DFT-HSE06 gives the O(i)–Ta(Hf) pair in ordered Hf0.5Zr0.5O2 in Pc, #7 (an ordered alloy, in its lowest form at each charge) (remark: it may have changed its form; not checked against measurements) a formation enthalpy change of the defect in charge state -1 with -2% equibiaxial strain in the (001) plane, Fermi energy at the valence-band edge of -291 meV.

DFT-HSE06 gives Hg on Ge's site in rutile GeO2 in P42/mnm (in its lowest form at each charge) (remark: the supercell may bias an open shell's anisotropy; it may have changed its form; not checked against measurements) a formation enthalpy change of the defect in charge state -1 with -2% equibiaxial strain in the (001) plane, Fermi energy at the valence-band edge of 517 meV.